Computed values

Calculations on ordered ZrTa₀.₅Nb₂.₅S₆ in P1 with SCAN+rVV10 (remark: doubtful: it includes the strain energy of another functional's geometry) yield a formation energy from the elements of -1.33 eV per atom. With SCAN, we obtain for RbZnP in P6₃/mmc a formation energy from the elements of -0.52 eV per atom. With HSE06, we obtain for ScTi2Al4 in I4/mmm (remark: doubtful: it includes the strain energy of another functional's geometry) a formation energy from the elements of -0.46 eV per atom. Calculations on Na2TlBiI3Br3 in P1 with PBEsol yield a formation energy from the elements of -1.08 eV per atom. Calculations on Y2TeH4 in R-3m with RPA@r²SCAN (remark: doubtful: it includes the strain energy of another functional's geometry) yield a formation energy from the elements of -0.95 eV per atom. Calculations on Ba₂TaO₄ in I4/mmm with r²SCAN+D3(BJ) yield a formation energy from the elements of -3.10 eV per atom. With PBEsol, we obtain for ordered ZnIn₁.₅Al₀.₅O₄ in R3̄m a formation energy from the elements of -1.80 eV per atom. With r2SCAN, we obtain for Zr₂Mo in P3̄m1 a formation energy from the elements of 0.08 eV per atom.